Calculated properties

Task: estimate the RPBE ΔSCF on r²SCAN+rVV10 geometries result for an N atom (bonded to 2 C and Si, and to Mo of the surface; one of 2 alike) of intact adsorbed SiH2(NEt2)2 on clean Mo(110) (at a coverage of 0.65/nm²) (remark: its lab check passed, but had no case like this; at best metastable, as a reacted form is lower).
Answer: core-level N 1s binding energy (from the Fermi level, calibrated to one measured line) 398.80 eV

Q: What does r²SCAN ΔSCF give for the hafnium–calcium complex (Hf_Ga–Ca_Ga) in monoclinic Ga₂O₃ (charge 0, on the Ga site with 6 O at 1.94 to 2.07 Å, atom: Ca with 6 O at 2.16 to 2.35 Å, part of the defect) (remark: such values missed their lab check, which had only other elements)?
A: The core-level Ca 2p binding-energy shift (relative to Ca on Ga's site at charge -1) is 0.49 eV, the initial-state part of the Ca 2p shift (relative to Ca on Ga's site at charge -1) is 0.51 eV and the final-state (screening) part of the Ca 2p shift (relative to Ca on Ga's site at charge -1) is -0.02 eV.